Q: What does r2SCAN on HSE06 geometries give for a substitutional manganese dopant (Mn_Si) in Si (charge +1, spin 1, about Td symmetry, nucleus: Si with 4 Si at 2.35 to 2.36 Å, 3.88 Å from the atom with the most spin, mean of 12 alike) (remark: may be spin-contaminated; the isotropic part lacks core polarization)?
A: The ²⁹Si isotropic hyperfine coupling constant is -5.23 MHz and the axial spin-dipolar term b of the ²⁹Si A-tensor (A∥ = a_iso + 2b) is 0.45 MHz.

Q: What does PBEsol on HSE06 geometries give for Al on Si's site next to interstitial H in 4H-SiC (P63mc) (4H polytype, charge -1, spin 1/2, on the quasi-cubic site of Si, about Cs symmetry, nucleus: Si with 4 C at 1.88 to 1.89 Å, 3.98 Å from the atom with the most spin) (remark: this charge is never the stable one; the isotropic part lacks core polarization)?
A: The ²⁹Si isotropic hyperfine coupling constant is -31.9 MHz and the axial spin-dipolar term b of the ²⁹Si A-tensor (A∥ = a_iso + 2b) is -2.82 MHz.